Y2Rh3IrGe4 in P-4m2 by r2SCAN → states at the Fermi level per eV per atom of its element (Y 4d) 0.66, states at the Fermi level per eV per atom of its element (Rh 4d) 0.48, states at the Fermi level per eV per atom of its element (Ir 5d) 0.38, states at the Fermi level per eV per atom of its element (Ge 4s) 0.022, states at the Fermi level per eV per atom of its element (Ge 4p) 0.23
orthorhombic VAu$_{2}$Cs$_{2}$Te$_{4}$ in C222, #21 by r2SCAN+rVV10 → states at the Fermi level per eV per atom of its element (Au 5d) 0.094, states at the Fermi level per eV per atom of its element (V 3d) 1.52, states at the Fermi level per eV per atom of its element (Te 5s) 0.004, states at the Fermi level per eV per atom of its element (Te 5p) 0.22